First-principles data

SnInPt10 [C2/m] by HSE06 → volume per atom 15.8 Å³/atom
Ni2Co5Mn [I4/mmm], using the MnCo5Pt2 cell parameters by HSE06 → total magnetic moment per atom 2.00 μB per atom
double perovskite strontium aluminum tantalate, uniaxial strain ∥ [001]: +2.4%, transverse dimensions constant by LDA → computed smallest valence-to-conduction band gap at the same k-point 3.536 eV
GaInPt10 [C2/m] by optB86b-vdW → DOS within ~0.4 eV of EF 0.836 states/eV per atom
PbAl2Br6 [R3] by HSEsol → computed smallest valence-to-conduction band gap at the same k-point 3.397 eV
ZnCdTe2 [Pmm2], -2% biaxial strain parallel to (001) by HSE06 (remark: without LO-TO splitting) → highest-frequency Γ mode without LO–TO splitting 196 cm^-1
AgYO2 [P63/mmc], pressurized to 12 GPa by WC → computed electronic band gap 2.61 eV
strontium orthogermanate (Sr2GeO4) [Ama2], -2% biaxial strain parallel to (010) by PBEsol → volume per atom 15.1 Å³/atom
HfScS [P4/nmm] by HSE06 → volume per atom 19.7 Å³/atom
Ni4PtMn [Cmmm], uniaxial strain ∥ [100]: +0.75% by r2SCAN+rVV10 → total magnetic moment per atom 1.17 μB per atom
MgBaN12 [F222] by PBEsol+D3 → conduction-band effective mass 0.79 m₀
AlRhRuTa [I-4m2] by HSE06 → volume per atom 14.5 Å³/atom
AlInSc2N4 [P4mm] by MGGAC → conduction-band effective mass 0.33 m₀
MgPt3 [Pm-3m] by LDA → frequency of the lowest Γ-point optical mode (negative values denote imaginary frequencies) 123.8 cm^-1
PbSiO4 [Cmmm] by evGW0@r2SCAN → computed smallest valence-to-conduction band gap at the same k-point 1.230 eV
L12 Pd3Ti, uniaxial strain ∥ [111]: +3%, transverse dimensions constant by MEAM (force field) (remark: without LO-TO splitting) → highest-frequency Γ mode without LO–TO splitting 252 cm^-1